transition-state theory on RPBE//r²SCAN+rVV10 gives the etch step (*CH2)SiF2(CH3) + HF(g) → *CH3 + SiF3(CH3)(g) (HF breaking the last Si-C back bond) on α-cristobalite SiO2(101) surface with 4.9 single silanols/nm² (cell area 1.63 nm²) (remark: r2SCAN+rVV10 missed its lab check on barriers) a decadic logarithm of the barrier-crossing frequency per vacant site in s⁻¹ from the gas at 1 Torr and 25 °C of -24.4, a decadic logarithm of the barrier-crossing frequency per vacant site in s⁻¹ from the gas at 1 Torr and 250 °C of -12.8, a decadic logarithm of the barrier-crossing frequency per vacant site in s⁻¹ from the gas at 1 Torr and 600 °C of -6.5, a log base 10 of the per-second reaction rate constant of the adsorbed species at 25 °C of -19.1, a log base 10 of the per-second reaction rate constant of the adsorbed species at 250 °C of -5.6 and a log base 10 of the per-second reaction rate constant of the adsorbed species at 600 °C of 1.7. transition-state theory on HSE06-D3(BJ)//r²SCAN+rVV10 with a ωB97M-V cluster correction gives the etch step (*Si)(*SiH)2SiH + HF(g) → (*SiH)2SiHF + *SiH (HF breaking the Si-Si back bond) on H-covered Si(110) with one adatom bound to each topmost Si (cell area 1.25 nm²) (remark: r2SCAN+rVV10 missed its lab check on barriers) a decadic logarithm of the barrier-crossing frequency per vacant site in s⁻¹ from the gas at 1 Torr and 25 °C of -28.2, a decadic logarithm of the barrier-crossing frequency per vacant site in s⁻¹ from the gas at 1 Torr and 250 °C of -14.6, a decadic logarithm of the barrier-crossing frequency per vacant site in s⁻¹ from the gas at 1 Torr and 600 °C of -7.4 and a log base 10 of the per-second reaction rate constant of the adsorbed species at 25 °C of -21.4. transition-state theory on r²SCAN+rVV10 gives the etch step (*GeF)(*Si)2SiF + HF(g) → (*GeF)(*Si)SiF2 + *SiH (HF breaking the Si-Si back bond) on Si0.5Ge0.5(100)-(2×1), with one F on each dimer atom (at the Si that starts bonded to F at 1.60, Si at 2.35, Si at 2.36 and Ge at 2.47 Å, whose 2.36 Å bond breaks, 1.22 nm² cell) (remark: this method missed its lab check on barriers; one random arrangement of the alloy) a decadic logarithm of the barrier-crossing frequency per vacant site in s⁻¹ from the gas at 1 Torr and 25 °C of -13.9, a decadic logarithm of the barrier-crossing frequency per vacant site in s⁻¹ from the gas at 1 Torr and 250 °C of -6.6, a decadic logarithm of the barrier-crossing frequency per vacant site in s⁻¹ from the gas at 1 Torr and 600 °C of -2.7, a log base 10 of the per-second reaction rate constant of the adsorbed species at 25 °C of -13.3, a log base 10 of the per-second reaction rate constant of the adsorbed species at 250 °C of -2.1 and a log base 10 of the per-second reaction rate constant of the adsorbed species at 600 °C of 3.9.